Computed values

We ran PET-MAD-S 1.6 (machine-learned potential) on a neutral Se-on-Te antisite in Pb4Se3Te (space group I4/mmm) (32-atom supercell, elemental reference states) and found that its E_f is -0.5 eV.
We ran r2SCAN+SOC on Cd substituting for Cu in YScAgCu (space group P4mm) (1 in 8) and found that its N(E) within ~0.4 eV of E_F is 0.730 states/eV per atom.
We ran PBEsol on the (1 1 0) surface of RuMnTa2 (space group P4/mmm) (4.3-Å-thick slab) and found that its magnetization M is 0.0 μB per atom.
When Ba2IrNiZn6 (space group R-3m) is calculated with MACE-MPA-0 (machine-learned potential), the C44 is 37.91 GPa, the Poisson's ratio (Hill) is 0.309, the speed of sound (longitudinal, polycrystalline) is 3.441 km s⁻¹, the transverse wave speed c_T in a polycrystalline solid is 1.810 km s⁻¹ and the Debye temperature from elastic wave velocities is 213.7 K.